atomic H adsorbed on bare WC(0001), ending in W (coverage 1.14 per nm²) was studied in r2SCAN+rVV10, where its shortest adsorbate–surface H–W distance equals 1.96 Å.

Within r2SCAN+rVV10, (2,4-dimethylpentadienyl)(ethylcyclopentadienyl)ruthenium adsorbed on W(110), with half a layer of O in threefold hollows (2×1) (non-dissociative adsorption, θ = 0.88 nm⁻²) is found to have a shortest adsorbate–surface H–W distance of 2.32 Å, a largest change in d(Ru–C) from the free to the adsorbed molecule of 0.074 Å, a largest change in d(C–H) from the free to the adsorbed molecule of 0.019 Å and a largest C-C bond length change upon adsorption of -0.012 Å.